First-principles data

We ran HSE on Al4Sb3As (Pm-3m) (remark: doubtful: the cell and its end members may not have kept one structure) and found that its excess enthalpy over a mechanical mixture of Fm3̄m AlAs and Fm3̄m AlSb is 49.15 meV per atom.